DFT results

[HSE06] alpha-quartz SiO2 (space group P3221, #154), F–S defect pair (F_i–S_O), charge 0, spin 1/2, about C1 symmetry, nucleus: S with 1 Si at 2.09 Å, part of the defect and with the most spin (remark: the isotropic part lacks core polarization): ³³S principal hyperfine coupling constant of smallest magnitude = -67.2 MHz, intermediate-magnitude principal value of the ³³S hyperfine tensor = -68.0 MHz, ³³S A-tensor eigenvalue with the largest absolute value = 182 MHz